[DFT (PBE)] ZrSb₂ in Fddd, #70, -1.5% biaxial strain in the (100) plane: longest distance from Sb to its first shell of neighbours = 3.251 Å, strain normal to the (100) plane = 1.220 %
[EAM (force field)] B2 W₀.₅Mo₀.₅ in Pm3̄m, #221, -4.5% uniaxial strain along [111]: lowest optical phonon at the zone centre (negative if imaginary) = 182.8 cm⁻¹
[PBE+D3] AlGaO₃ in R3c, #161, -2% biaxial strain in the (11-20) plane: volume = 9.1 Å³ per atom
[SevenNet-l3i5+D3(BJ) (machine-learned potential)] ordered In₀.₇₅Ga₀.₂₅Te₀.₅Se₀.₅ in P3m1, #156, +0.8% uniaxial strain along [11-20]: energy relative to the unstrained cell = 0.198 meV/atom, uniaxial stress, positive in tension = 0.253 GPa
[HSE06@PBE] LaYTa2O8 in P2, +1% uniaxial strain along [010]: calculated band gap = 5.87 eV
[LAK] WSnS₄ in Imma, #74: density of states within about 0.4 eV of the Fermi level = 0.346 states/eV per atom
[HSE06@PBE] InGa₂P₃ in P3m1, #156: calculated band gap = 1.54 eV
[DFT (PBEsol)] TaVO5 in I4mm, at 10 GPa: lattice constant a = 5.059 Å, lattice constant c = 8.680 Å, density = 4.662 g/cm³, mean distance to the nearest neighbour = 1.760 Å, shortest distance from V to its first shell of neighbours = 1.705 Å, longest distance from V to its first shell of neighbours = 1.770 Å
[PBE+D3(BJ)] Al₂GaP₂As in P3m1, #156: formation energy = -0.50 eV per atom
[PBE+U] Eu₃TlAs₃ in Pnma, #62: volume = 29.7 Å³ per atom
[DFT (PBEsol)] ordered Na₀.₅Li₀.₅S in P6̄m2, #187: formation energy = -0.87 eV per atom
[DFT (PBEsol)] La2ScCoO6 in P4/mmm, at 3 GPa: magnetic moment = 0.12 μB per atom
[DFT (PBE)] ordered Ge₀.₂₅Si₀.₇₅O₂ in P2/m, #10, -2.4% uniaxial strain along [100]: volume = 8.4 Å³ per atom
[revTPSS] ordered RuGe₀.₅Si₀.₅ in P4/mmm, #123, +2% biaxial strain in the (110) plane: density of states within about 0.2 eV of the Fermi level = 0.171 states/eV per atom, mean Fermi velocity = 7.479 10⁵ m/s
[DFT (PBE)] NaCuO in P4/mmm, #123: electron effective mass = 0.54 electron masses
[DFT (PBE)] Fe₂Ni₃ in P3̄m1, #164, -4.5% biaxial strain in the (0001) plane: density of states within about 0.2 eV of the Fermi level = 1.219 states/eV per atom, spin polarisation near the Fermi level = -31.05 %, largest spin moment on one atom = 2.268 μB, energy relative to the unstrained cell = 66.36 meV/atom, mean in-plane stress, positive in tension = -20.36 GPa